Calculated properties

[RPBE on rescaled r2SCAN geometries] cubic Al [Fm-3m], (111) cleavage through a layer of substitutional In on Al sites, 1 In per 4 primitive in-plane unit cells (planar density 3.63 × 10¹⁴ cm⁻²), electrically neutral cell, fracture plane between layers initially 2.30 Å apart (remark: the same calculation in r2SCAN missed its lab check): change in relaxed ideal work of fracture per In atom (energy at the new surface minus that in the bulk, negative if embrittling) = -0.94 eV, relative shift of the relaxed separation work from the pure-crystal value = -34.6 %